First-principles data

formula  space group  case  functional  remark  result
HfW2S8  P-3m1  -  PET-OMAD-S+D3(BJ) (machine-learned potential)  doubtful: it relaxed to a cell whose proportions differ from the given one's by over 8%  lowest optical phonon at the zone centre (negative if imaginary) 45.79 cm⁻¹
Cs2LiIrO6  Fm-3m  -  HSE06  -  calculated band gap 1.38 eV
Hf2Co6B  Fm-3m  (001) biaxial strain, ε = +0.75%  MACE-MPA-0 (machine-learned potential)  -  energy relative to the unstrained cell 1.101 meV/atom; mean in-plane stress, positive in tension 1.923 GPa
HfCrIr6  P4/mmm  -  r²SCAN  doubtful  energy of formation -0.50 eV per atom